First-principles data

## InPbI3 (Cmcm)
MACE-MPA-0 (machine-learned potential) results
remark: without LO-TO splitting
maximum zone-center phonon frequency (no LO-TO splitting): 102 1/cm